Computed values

* fluorinated monoclinic HfO2(-111), with 18.3 F per nm², one impact of a neutral 15 eV Ar atom, incident along the normal, aimed at a point 0.1 Å from the highest Hf atom, on a line that passes 0.54 Å from F 1.8 Å above the top and 0.10 Å from Hf at the top, slab at 0 K: RPBE on r²SCAN geometries (remark: not checked against measurements; one trajectory, not a mean) reaction energy for initial slab + free projectile → relaxed slab + outgoing species at rest 1.01 eV